Calculations on CaMgBi3 [Pbcm] with r2SCAN+rVV10 yield a 3d-projected local density of states at the Fermi level per eV per calcium atom of 0.39, a 6s-projected local density of states at the Fermi level per eV per bismuth atom of 0.029 and a 6p-projected local density of states at the Fermi level per eV per bismuth atom of 0.57.
With r2SCAN, we obtain for Cr₅GaSe₈ [No. 12] a net spin moment of 1.1 μ_B/atom.
With r2SCAN, we obtain for InIrTi₂ [No. 123] a mean Ti Bader volume of 11.1 Å^3, a mean Ir Bader volume of 21.9 Å^3 and a mean In Bader volume of 24.3 Å^3.
Calculations on C₂₄H₄₀FeN₂O₄ [No. 2] with r2SCAN+rVV10 yield a heat of formation of -0.2 eV atom⁻¹.
With r2SCAN, we obtain for AlIrY [No. 57] an interband contribution to ε2 at 3 eV of 13 and an interband contribution to ε2 at 5 eV of 8.5.
With r2SCAN, we obtain for MoIr2Al8 [Immm] a rigidity modulus of 104 GPa, a Young's modulus of 256 GPa, a Poisson's coefficient ν of 0.23, a mass density of 6.97 g/cm^3, a bulk modulus of 159 GPa and an elastic anisotropy index Aᵁ of 0.14.
Calculations on Mg2CdPuO6 [R3] with r2SCAN yield a NN Mg–O separation of 2.04 Å, a NN Pu–O separation of 2.06 Å and a NN Cd–O separation of 2.22 Å.
With HSE06, we obtain for CoF₆Zn [No. 163] a calculated minimum direct band gap of 3.59 eV.